1. Nb6LuCl18 in R-3, no. 148: r2SCAN+rVV10 Nb–Cl nearest-neighbor distance 2.43 angstrom, Lu–Cl nearest-neighbor distance 2.59 angstrom
2. NiBa3O4 in R-3, no. 148: r2SCAN+U Ni–O nearest-neighbor distance 1.85 angstrom, Ba–O nearest-neighbor distance 2.74 angstrom
3. La4YN4 in C2/m: r2SCAN La–N nearest-neighbor distance 2.44 angstrom, Y–N nearest-neighbor distance 2.49 angstrom
4. MnNa3H6 in Fm-3m, no. 225: r2SCAN Mn–H nearest-neighbor distance 1.64 angstrom, Na–H nearest-neighbor distance 2.13 angstrom
5. Ba3O2Cl in C2/m, no. 12: r2SCAN+rVV10 Ba–O nearest-neighbor distance 2.45 angstrom, Ba–Cl nearest-neighbor distance 3.21 angstrom
6. Pu3TlO9 in Cmmm, no. 65: r2SCAN Pu–O nearest-neighbor distance 1.95 angstrom, Tl–O nearest-neighbor distance 3.45 angstrom
7. Cs8Br4Cl3 in C2/m, no. 12: r2SCAN+rVV10 Cs–Cl nearest-neighbor distance 3.49 angstrom, Cs–Br nearest-neighbor distance 3.55 angstrom
8. UY3Tl3Se8 in R-3m, no. 166: r2SCAN+rVV10 U–Se nearest-neighbor distance 2.85 angstrom, Y–Se nearest-neighbor distance 2.87 angstrom, Tl–Se nearest-neighbor distance 3.29 angstrom
9. NiFeCr2 in Cmm2, no. 35: r2SCAN Fe–Ni nearest-neighbor distance 2.41 angstrom, smallest chromium–chromium separation d_min 2.49 angstrom, Cr–Ni nearest-neighbor distance 2.49 angstrom
10. K6Co3Cl14 in P1: r2SCAN+U+rVV10 Co–Cl nearest-neighbor distance 2.17 angstrom, K–Cl nearest-neighbor distance 3.00 angstrom
11. Sr3AlGe2 in Pnma: r2SCAN Al–Ge nearest-neighbor distance 2.58 angstrom, Sr–Al nearest-neighbor distance 3.18 angstrom, Sr–Ge nearest-neighbor distance 3.21 angstrom
12. PtBa2Li in R3m, no. 160: r2SCAN+rVV10 Li–Pt nearest-neighbor distance 2.61 angstrom, Ba–Pt nearest-neighbor distance 3.33 angstrom, Li–Ba nearest-neighbor distance 3.34 angstrom
13. SnPaTl2Se4 in P2/m, no. 10: r2SCAN+rVV10 Pa–Se nearest-neighbor distance 2.83 angstrom, Sn–Se nearest-neighbor distance 2.98 angstrom, Tl–Se nearest-neighbor distance 3.24 angstrom
14. U2BiO2 in I4/mmm, no. 139: r2SCAN U–O nearest-neighbor distance 2.34 angstrom, Bi–U nearest-neighbor distance 3.45 angstrom
15. FeAgO4 in P-1, no. 2: r2SCAN+U smallest oxygen–oxygen separation d_min 1.26 angstrom, Fe–O nearest-neighbor distance 1.81 angstrom, Ag–O nearest-neighbor distance 2.06 angstrom
16. Al2RuFe in I4/mmm, no. 139: r2SCAN Fe–Al nearest-neighbor distance 2.58 angstrom, Ru–Al nearest-neighbor distance 2.58 angstrom
17. RhLa2Ba in R3m, no. 160: r2SCAN La–Rh nearest-neighbor distance 2.87 angstrom, Ba–La nearest-neighbor distance 4.28 angstrom
18. SbTe3O8 in Ia-3, no. 206: r2SCAN Te–O nearest-neighbor distance 1.89 angstrom, Sb–O nearest-neighbor distance 2.10 angstrom
19. Y2ScC2 in C2/m: r2SCAN Sc–C nearest-neighbor distance 2.22 angstrom, Y–C nearest-neighbor distance 2.38 angstrom
20. Ni5Cr in Amm2, no. 38: r2SCAN smallest nickel–nickel separation d_min 2.45 angstrom, smallest chromium–chromium separation d_min 2.47 angstrom
21. Y2CoFeO6 in C2/m: r2SCAN+U Co–O nearest-neighbor distance 1.90 angstrom, Fe–O nearest-neighbor distance 1.98 angstrom, Y–O nearest-neighbor distance 2.22 angstrom
22. Ba6IrSe2I3 in C2/m: r2SCAN+rVV10 Ba–Ir nearest-neighbor distance 3.02 angstrom, Ba–Se nearest-neighbor distance 3.27 angstrom, Ba–I nearest-neighbor distance 3.60 angstrom
23. PuNaCs2Cl6 in Fm-3m, no. 225: r2SCAN+rVV10 Na–Cl nearest-neighbor distance 2.69 angstrom, Pu–Cl nearest-neighbor distance 2.69 angstrom, Cs–Cl nearest-neighbor distance 3.81 angstrom
24. In2Ba4O in P-1, no. 2: r2SCAN Ba–O nearest-neighbor distance 2.45 angstrom, smallest indium–indium separation d_min 2.91 angstrom